β-CSi, Sc atom occupying a C lattice site, 1×10²⁰ cm⁻³ defects in the +3 charge state, Sc displaced on relaxation into an interstitial–vacancy-like pair, without phonon–carrier scattering; r2SCAN + T-matrix and Boltzmann transport (remark: this method missed its lab check on dopants that give free carriers; the defect's scattering is probably a little low; rough, as an atom is too loosely held to be harmonic); thermal conductivity (lattice part, 200 K): 158 W/m·K; thermal conductivity (lattice part, 400 K): 110 W/m·K; thermal conductivity (lattice part, 600 K): 86.4 W/m·K
corundum (Al₂O₃), As at an interstitial site, charge state +3, free-carrier scattering neglected, defect concentration 1 × 10²⁰ cm⁻³, directionally averaged; PBEsol (partly with r2SCAN force constants) + T-matrix and Boltzmann transport (remark: the same calculation in r2SCAN missed its lab check on dopants that give free carriers; the defect's scattering is probably a little low); thermal conductivity (lattice part, 200 K): 38.0 W/m·K; thermal conductivity (lattice part, 400 K): 18.3 W/m·K; thermal conductivity (lattice part, 600 K): 12.9 W/m·K